Computed values

NaNdTiO4 (space group P4/nmm)
functional: r2SCAN
bulk modulus K: 126 GPa